First-principles data

crystal & symmetry & method & result \\
\hline
TiTa2Ir & Ama2 & DFT-r2SCAN & DOS at the Fermi level 0.63 per eV per atom \\
PrScSi & I4/mmm & DFT-r2SCAN & electron population outside the atomic regions per formula unit 0.07 \\